First-principles data

Ti3W (Cmcm), (001) surface, 8.8 Å film by PET-OMat-S (machine-learned potential) -> surface energy per unit area 1.69 J m-2
LaIrAl3(100) (No. 107), thickness t = 8.6 Å by HSE06 (remark: doubtful: it includes the strain energy of another functional's geometry) -> surface energy per unit area 1.38 J m-2
LiO(001) (No. 62), thickness t = 9.2 Å by r2SCAN -> surface energy per unit area 1.04 J m-2
Ti2Te3(100) (No. 12), thickness t = 12.0 Å by LDA (remark: doubtful: it includes the strain energy of another functional's geometry) -> surface energy per unit area 0.30 J m-2
BaCaZn (P4/nmm), (101) surface, 11.1 Å film by HSEsol (remark: doubtful: it includes the strain energy of another functional's geometry) -> surface energy per unit area 0.59 J m-2
Ti4SiC2As(11-20) (No. 187), thickness t = 6.2 Å by PBEsol -> surface energy per unit area 2.42 J m-2
WB4(10-10) (No. 194), thickness t = 7.6 Å by PBEsol -> surface energy per unit area 3.12 J m-2
SrCa3Ge2(110) (No. 26), thickness t = 12.8 Å by r2SCAN -> surface energy per unit area 0.75 J m-2